Calculated properties

C11H12ClN3O (P-1)
functional: DFT-HSE06
calculated band gap: 3.24 eV

BiAu₆PtBa₂ (C2/m, #12)
functional: DFT-r2SCAN
Ba 5p orbital occupancy per atom: 6.0
E_F-referenced center of mass of the occupied Ba 5p partial DOS: -13.95 eV
Pt 5d orbital occupancy per atom: 9.3
E_F-referenced center of mass of the occupied Pt 5d partial DOS: -2.61 eV
Au 5d orbital occupancy per atom: 9.8
E_F-referenced center of mass of the occupied Au 5d partial DOS: -4.44 eV